Q: What does PET-MAD-S 1.6 (machine-learned potential) give for the (0 0 1) surface plane of Zr-Ag compound Zr₂Ag (space group I4/mmm, tetragonal) (18.2 Å film)?
A: The surface energy is 2.54 J/m2.

Task: estimate the WC result for wurtzite AsIn(10-10) (space group P6₃mc, hexagonal) (7.5 Å film) (remark: doubtful: it includes the strain energy of another functional's geometry).
Answer: surface energy 0.47 J/m2
In the lab, AsIn (F-43m) shows a surface energy of 0.43 J/m² (single crystal, (110) face, indentation).

Q: What does r2SCAN meta-GGA give for ReS₂TaTe₂(1 1 0) (space group Imm2, orthorhombic) (15.3 Å film) (remark: doubtful: it includes the strain energy of another functional's geometry)?
A: The surface energy is 0.46 J/m2.

Task: estimate the PET-OMat-S (machine-learned potential) result for the (11-20) surface plane of gold chromium oxide (AuCrO₂) (space group R-3m, rhombohedral) (7.6 Å film).
Answer: surface energy 1.26 J/m2

Task: estimate the DFT-LDA result for NiAs-type BiNi(10-10) (3.6 Å film) (remark: doubtful: it includes the strain energy of another functional's geometry).
Answer: surface energy 0.91 J/m2

Q: What does DFT (PBE) give for CCr₂NNb₂(1 1 0) (space group P4mm, tetragonal) (4.3 Å film) (remark: doubtful: it includes the strain energy of another functional's geometry)?
A: The surface energy is 1.93 J/m2.

Task: estimate the SevenNet-l3i5 (machine-learned potential) result for the (1 1 0) surface plane of Fe-Pt-Pd compound Fe₂PtPd (space group Pmmm, orthorhombic) (4.3 Å film).
Answer: surface energy 1.47 J/m2

Q: What does DFT (PBEsol) give for the (1 0 0) surface plane of manganese ruthenium germanide (Mn₂RuGe) (space group Ama2, orthorhombic) (6.1 Å film)?
A: The surface energy is 2.32 J/m2.

Task: estimate the DFT (PBEsol) result for CN₂Ti₃(10-10) (space group P-3m1, trigonal) (10.4 Å film).
Answer: surface energy 3.38 J/m2

Task: estimate the r2SCAN+SOC result for the (0 1 0) surface plane of Mo-Ag compound MoAg (space group P2₁/m, monoclinic) (8.2 Å film) (remark: doubtful: it includes the strain energy of another functional's geometry).
Answer: surface energy 1.89 J/m2

Q: What does DFT (PBEsol) give for the (0001) surface of D019 Ti3Sn (space group P63/mmc) (7.0 Å film)?
A: The surface energy is 1.83 J/m2.

Task: estimate the optB88-vdW result for the (11-20) surface plane of Pt-Cu compound PtCu (space group P-6m2, hexagonal) (8.2 Å film) (remark: doubtful: it includes the strain energy of another functional's geometry).
Answer: surface energy 2.01 J/m2

Task: estimate the r2SCAN+SOC result for Pd(1 1 1) (space group Fm-3m, cubic) (8.9 Å film) (remark: doubtful: it includes the strain energy of another functional's geometry).
Answer: surface energy 1.54 J/m2
Experimentally, Pd (fcc, Fm-3m) has a mean surface energy of 2.1 J/m².

Task: estimate the DFT (PBEsol) result for the (100) surface of Ga4AlSb5 (space group Imm2) (8.7 Å film).
Answer: surface energy 0.58 J/m2

Task: estimate the DFT-LDA result for the (0 1 0) surface plane of W-Mo compound W₅Mo (space group Cmmm, orthorhombic) (4.5 Å film) (remark: doubtful: it includes the strain energy of another functional's geometry).
Answer: surface energy 3.60 J/m2

Task: estimate the MACE-MPA-0 (machine-learned potential) result for h-O₃W(11-20) (space group P6/mmm, hexagonal) (8.6 Å film) (remark: doubtful: the cells may differ in a second way, such as a distortion that only some of them made, so their differences needn't come from the stated change).
Answer: surface energy 1.38 J/m2

Q: What does DFT-LDA give for theta-Al₂O₃(0 0 1) (22.0 Å film) (remark: doubtful: it includes the strain energy of another functional's geometry)?
A: The surface energy is 1.84 J/m2.
Experiment gives Al2O3 (phase not stated) a mean surface energy of 0.905 J/m² (face).

Q: What does PET-OMat-S (machine-learned potential) give for the (311) surface of fluorite-type CoSi2 (space group Fm-3m) (8.0 Å film)?
A: The surface energy is 1.88 J/m2.

Q: What does r2SCAN meta-GGA give for the (10-10) surface plane of molybdenum chromium nitride (Mo₃CrN₄) (space group P-3m1, trigonal) (7.4 Å film) (remark: doubtful)?
A: The surface energy is 2.31 J/m2.

Q: What does MACE-MPA-0 (machine-learned potential) give for β-LiPb(1 1 0) (space group Pm-3m, cubic) (12.4 Å film)?
A: The surface energy is 0.42 J/m2.

Task: estimate the PET-OMat-S (machine-learned potential) result for zinc-blende ClCu(1 1 0) (space group F-43m, cubic) (5.6 Å film).
Answer: surface energy -0.04 J/m2

Q: What does MACE-MPA-0 (machine-learned potential) give for the (1 0 0) surface plane of copper gallium oxide (CuGaO₂) (space group Pna2₁, orthorhombic) (8.0 Å film)?
A: The surface energy is 0.64 J/m2.

Q: What does MS2 give for GePdPtSi(0 1 0) (space group Pmc2₁, orthorhombic) (18.3 Å film) (remark: doubtful: it includes the strain energy of another functional's geometry)?
A: The surface energy is 1.83 J/m2.

Q: What does PBE+D3(BJ) give for the (010) surface of GeSiO4 (space group Cmmm) (6.1 Å film) (remark: doubtful: it includes the strain energy of another functional's geometry)?
A: The surface energy is 1.09 J/m2.